Ir2Au3PtFe2 in Pmmm, #47; DFT-PBEsol; net spin moment 1.05 μ_B/atom
MnMgTeO6 in P312, #149, 2 GPa; DD-r2SCANH (remark: not the ground state); net spin moment 0.33 μ_B/atom
AlPtCoRh in Pmmm, #47, spin spiral with a rotation angle of 120°; DFT-PBEsol; net spin moment 0.00 μ_B/atom
MnCd4S4Se in I-4, #82, alternating spin-up and spin-down (101) planes; N12; net spin moment 0.00 μ_B/atom